Simulation summary

formula; system; theory; remark; integrated IR absorption intensity per cell, polarised along the surface normal [km/mol]
bare Ge(001)-2×1; band of the symmetric B-H stretch of BH2 bonded to two Ge (one mode per cell) at the reacting site after the step BH3(g) → BH2* + H* (at the two atoms of one dimer (bare Ge and bare Ge)), 2.6 nm² cell; rev-vdW-DF2; "not checked against measurements; other bonds also changed, which the equation doesn't show; the product may have lower forms"; 16